Mg2CdO3 (P-3m1); DFT (r2SCAN); bulk modulus 158 GPa
Co12Mn5Y2 (R3m); DFT (r2SCAN); energy of formation -0.11 eV/atom